Q: What does RPBE ΔSCF on r2SCAN+rVV10 geometries give for a Sb atom (bonded to 3 Br) of gaseous antimony tribromide (SbBr3) (isolated molecule) (remark: its lab check passed, but lacked some of these elements)?
A: The core-level Sb 3d5/2 binding-energy shift (relative to Sb bonded to 3 H in gaseous SbH3) is 1.52 eV.